First-principles data

Within LDA, the (110) surface of V2Ru2Ga (Cmcm) (11.9 Å film) is found to have a vacuum work function of 3.70 eV.
Within r²SCAN+rVV10, a (100)-oriented Cu2ZnAl2 surface (Pmmn, no. 59) (4.1 Å thick film) is found to have a vacuum work function of 4.51 eV.
The (11-20) surface of Ni2In2Bi (P3m1) (4.4 Å film) was studied in HSE, where its vacuum work function equals 4.20 eV.
Within GGA-PBEsol, a (111)-oriented Ni6In2N surface (Fm-3m, no. 225) (17.3 Å thick film) is found to have a vacuum work function of 4.87 eV.
Within HISS, a (0001)-oriented ZrZn3 surface (P63/mmc, no. 194) (8.6 Å thick film) is found to have a vacuum work function of 3.83 eV.
Within WC, the (100) surface of CaMgIn (P4/nmm) (13.4 Å film) is found to have a vacuum work function of 2.66 eV.
a (001)-oriented CoNi4 surface (I4/m, no. 87) (6.9 Å thick film) was studied in HSE (remark: doubtful: the cells may be in different spin or electronic states, so their differences needn't come from the stated change), where its vacuum work function equals 4.20 eV.
a (110)-oriented Sc3TiIr4 surface (P4/mmm, no. 123) (8.7 Å thick film) was studied in BLYP, where its vacuum work function equals 3.42 eV.
Within LDA, the (100) surface of TiAlN (I-4m2) (8.3 Å film) is found to have a vacuum work function of 3.47 eV.
Within BEEF-vdW, V_Hf^0 (next to 2 S and 4 Se) in a sheet of Hf2TaSSe5 (27 atoms per supercell) (remark: doubtful) is found to have a vacuum work function of 5.96 eV.
Within GGA-PBEsol, a (001) surface slab of Cu2Al (thickness ≈ 11 Å, Ag substituted for the outermost Al) is found to have a vacuum work function of 4.45 eV.
Within LDA, a (101) surface slab of TaIr (thickness ≈ 11 Å, indexed as {210} in the underlying cubic cell, Co substituted for the outermost Ir) is found to have a vacuum work function of 4.38 eV.
Within HSE12s, a (10-11)-oriented TiPt2Al4 surface (R-3m, no. 166) (10.9 Å thick film) is found to have a vacuum work function of 4.38 eV.
Within GGA-PBEsol, a (11-20)-oriented LaAuAs surface (P3m1, no. 156) (4.4 Å thick film) is found to have a vacuum work function of 4.09 eV.
Within HSEsol, a (010)-oriented WInO4 surface (Cmmm, no. 65) (10.5 Å thick film) is found to have a vacuum work function of 4.25 eV.
Within r²SCAN, a (110)-oriented Hf2MoRu surface (P4/mmm, no. 123) (4.6 Å thick film) is found to have a vacuum work function of 3.91 eV.
Within BLYP, a free-standing 2D crystal of WSnS4 is found to have a vacuum work function of 5.71 eV.
Within HSE, the (10-10) surface of K5LiSb2 (R-3m) (8.6 Å film) is found to have a vacuum work function of 2.51 eV.
Within HSE, the (100) surface of Co2NiAgAl4 (Cmmm) (15.1 Å film) is found to have a vacuum work function of 3.92 eV.
Within r²SCAN, a (010)-oriented RbKN4 surface (C2/m, no. 12) (6.7 Å thick film) is found to have a vacuum work function of 1.19 eV.
a (101)-oriented Sr2Cu6As5 surface (I4/mmm, no. 139) (12.4 Å thick film) was studied in rev-vdW-DF2 (remark: doubtful: the cells may differ in a second way, such as a distortion that only some of them made, so their differences needn't come from the stated change), where its vacuum work function equals 4.37 eV.
Within PBEsol+D3, the (11-20) surface of CsCO3 (R-3c) (8.9 Å film) is found to have a vacuum work function of 5.93 eV.
a (100)-oriented Zr2AuAl2 surface (P4/mbm, no. 127) (13.1 Å thick film) was studied in r²SCAN+SOC, where its vacuum work function equals 3.79 eV.
Within rVV10, a sheet of ZrTe (P4/nmm) (3 layers) is found to have a vacuum work function of 3.81 eV.
Within SG4, a (110)-oriented NbRu5Al4 surface (P4/mmm, no. 123) (8.6 Å thick film) is found to have a vacuum work function of 4.64 eV.
a (100)-oriented CaIrGa3 surface (I4mm, no. 107) (6.3 Å thick film) was studied in HSE (remark: doubtful: the cell's symmetry or starting geometry may have kept it from a lower structure), where its vacuum work function equals 3.89 eV.
a (10-10)-oriented Y2IrGa3 surface (P63/mmc, no. 194) (9.4 Å thick film) was studied in GGA-PBEsol, where its vacuum work function equals 3.14 eV.
a (10-10)-oriented CaHfN2 surface (R-3m, no. 166) (9.4 Å thick film) was studied in r²SCAN+D3(BJ), where its vacuum work function equals 3.86 eV.
Within r²SCAN, the (110) surface of NbCo2Cu (Fm-3m) (10.2 Å film) is found to have a vacuum work function of 4.64 eV.
Within GGA-PBEsol, the (001) surface of TiTa (P4/nmm) (6.4 Å film) is found to have a vacuum work function of 3.34 eV.
a (100)-oriented LaTiAlGe2 surface (I-4m2, no. 119) (6.1 Å thick film) was studied in GGA-PBEsol, where its vacuum work function equals 3.92 eV.
a (010)-oriented HfZrCoSi2 surface (C2/m, no. 12) (5.8 Å thick film) was studied in GGA-PBEsol, where its vacuum work function equals 4.20 eV.